Calculated properties

tetragonal Mg14CdZnO16 (I4/mmm); Boltzmann equation in r2SCAN; max/min LTC anisotropy at 300 K (DFT-r2SCAN + BTE) 1.00; minimum principal component of κ_ph(300 K) from the BTE at the r²SCAN level 16.03 W/m·K; average frequency-normalised phonon linewidth at 300 K (Boltzmann transport, r2SCAN) 1.15 %; directionally averaged lattice thermal conductivity κ_L at 300 K from the r2SCAN phonon BTE 16.05 W/m·K; isotropically averaged lattice contribution to the thermal conductivity for a crystallite size of 20 nm at 300 K (DFT, r2SCAN) 5.2 W/m·K
orthorhombic InGeAs (Imm2); Boltzmann equation in r2SCAN+rVV10 (remark: without scattering by electrons); max/min LTC anisotropy at 300 K (DFT-r2SCAN + BTE) 1.24; minimum principal component of κ_ph(300 K) from the BTE at the r²SCAN level 14.05 W/m·K; average lattice thermal conductivity at 300 K (r2SCAN+rVV10) 15.6 W/m·K
orthorhombic BiMoO4 (Cmcm); Boltzmann equation in r2SCAN (remark: without scattering by electrons; metallic, and in good metals electrons carry most of the heat; the lattice part leaves out scattering by electrons, so may be too high); max/min LTC anisotropy at 300 K (DFT-r2SCAN + BTE) 3.24; minimum principal component of κ_ph(300 K) from the BTE at the r²SCAN level 2.15 W/m·K; average lattice thermal conductivity at 300 K (r2SCAN) 4.1 W/m·K
trigonal Ti4InAlN2 (P-3m1); Boltzmann equation in r2SCAN (remark: without scattering by electrons; metallic, and in good metals electrons carry most of the heat; the lattice part leaves out scattering by electrons, so may be too high); max/min LTC anisotropy at 300 K (DFT-r2SCAN + BTE) 4.75; minimum principal component of κ_ph(300 K) from the BTE at the r²SCAN level 5.78 W/m·K; average lattice thermal conductivity at 300 K (r2SCAN) 20.22 W/m·K
rhombohedral HgZnTeS (R3m); Boltzmann equation in r2SCAN+rVV10 (remark: without scattering by electrons); max/min LTC anisotropy at 300 K (DFT-r2SCAN + BTE) 2.01; minimum principal component of κ_ph(300 K) from the BTE at the r²SCAN level 1.12 W/m·K; average lattice thermal conductivity at 300 K (r2SCAN+rVV10) 1.87 W/m·K
cubic Cd3ZnSe4 (P-43m); Boltzmann equation in r2SCAN; max/min LTC anisotropy at 300 K (DFT-r2SCAN + BTE) 1.00; minimum principal component of κ_ph(300 K) from the BTE at the r²SCAN level 5.73 W/m·K; r2SCAN average phonon linewidth-to-frequency ratio at 300 K 2.3 %; directionally averaged lattice thermal conductivity κ_L at 300 K from the r2SCAN phonon BTE 5.73 W/m·K
tetragonal PbCu2FeTe4 (I-42m); Boltzmann equation in r2SCAN (remark: without scattering by electrons or spins; metallic, and in good metals electrons carry most of the heat; the lattice part leaves out scattering by electrons, so may be too high); max/min LTC anisotropy at 300 K (DFT-r2SCAN + BTE) 1.20; minimum principal component of κ_ph(300 K) from the BTE at the r²SCAN level 3.52 W/m·K; directionally averaged lattice thermal conductivity κ_L at 300 K from the r2SCAN phonon BTE 3.98 W/m·K
monoclinic SrAl4O7 (C2/c); Boltzmann equation in r2SCAN; max/min LTC anisotropy at 300 K (DFT-r2SCAN + BTE) 1.57; minimum principal component of κ_ph(300 K) from the BTE at the r²SCAN level 6.99 W/m·K; r2SCAN average phonon linewidth-to-frequency ratio at 300 K 1.1 %; directionally averaged lattice thermal conductivity κ_L at 300 K from the r2SCAN phonon BTE 8.36 W/m·K
BeO (P42/mnm); Boltzmann equation in r2SCAN; max/min LTC anisotropy at 300 K (DFT-r2SCAN + BTE) 1.84; minimum principal component of κ_ph(300 K) from the BTE at the r²SCAN level 160.80 W/m·K; r2SCAN average phonon linewidth-to-frequency ratio at 300 K 0.3 %; directionally averaged lattice thermal conductivity κ_L at 300 K from the r2SCAN phonon BTE 206.08 W/m·K [experiment: BeO (P63mc): thermal conductivity = 270 W/(m K) (ceramic, 298 to 573 K)]
triclinic Ga7AlO12 (P-1); Boltzmann equation in r2SCAN; max/min LTC anisotropy at 300 K (DFT-r2SCAN + BTE) 1.53; lowest directional κ_L at 300 K (r2SCAN) 10.6 W/m·K; average frequency-normalised phonon linewidth at 300 K (Boltzmann transport, r2SCAN) 1.30 %; directionally averaged lattice thermal conductivity κ_L at 300 K from the r2SCAN phonon BTE 13.25 W/m·K
MgCd2Te3 (Cc); Boltzmann equation in r2SCAN+rVV10; max/min LTC anisotropy at 300 K (DFT-r2SCAN + BTE) 1.13; minimum principal component of κ_ph(300 K) from the BTE at the r²SCAN level 3.25 W/m·K; average frequency-normalised phonon linewidth at 300 K (Boltzmann transport, r2SCAN) 1.77 %; directionally averaged lattice thermal conductivity κ_L at 300 K from the r2SCAN phonon BTE 3.43 W/m·K; direction-averaged lattice thermal conductivity κ_L for 20 nm grains at 300 K from dispersion-corrected r2SCAN 0.885 W/m·K
cubic ZnBe3Te4 (P-43m); Boltzmann equation in r2SCAN+rVV10; max/min LTC anisotropy at 300 K (DFT-r2SCAN + BTE) 1.00; minimum principal component of κ_ph(300 K) from the BTE at the r²SCAN level 26.14 W/m·K; average frequency-normalised phonon broadening at 300 K from r2SCAN including dispersion interactions 0.4 %; directionally averaged lattice thermal conductivity κ_L at 300 K from the r2SCAN phonon BTE 26.14 W/m·K
BiInTe2 (R-3m); Boltzmann equation in r2SCAN+rVV10 (remark: without scattering by electrons); max/min LTC anisotropy at 300 K (DFT-r2SCAN + BTE) 1.16; minimum principal component of κ_ph(300 K) from the BTE at the r²SCAN level 1.36 W/m·K; average lattice thermal conductivity at 300 K (r2SCAN+rVV10) 1.5 W/m·K
orthorhombic GdAsTe (Pnma); Boltzmann equation in r2SCAN (remark: without scattering by spins); max/min LTC anisotropy at 300 K (DFT-r2SCAN + BTE) 2.05; minimum principal component of κ_ph(300 K) from the BTE at the r²SCAN level 3.19 W/m·K; average lattice thermal conductivity at 300 K (r2SCAN) 4.7 W/m·K
MnCr2Se4 (C2/m); Boltzmann equation in r2SCAN (remark: without scattering by spins); max/min LTC anisotropy at 300 K (DFT-r2SCAN + BTE) 2.35; minimum principal component of κ_ph(300 K) from the BTE at the r²SCAN level 2.51 W/m·K; average lattice thermal conductivity at 300 K (r2SCAN) 4.21 W/m·K
tetragonal LiCu2SbS4 (I-42m); Boltzmann equation in r2SCAN; max/min LTC anisotropy at 300 K (DFT-r2SCAN + BTE) 1.08; minimum principal component of κ_ph(300 K) from the BTE at the r²SCAN level 4.66 W/m·K; r2SCAN average phonon linewidth-to-frequency ratio at 300 K 3.6 %; directionally averaged lattice thermal conductivity κ_L at 300 K from the r2SCAN phonon BTE 4.79 W/m·K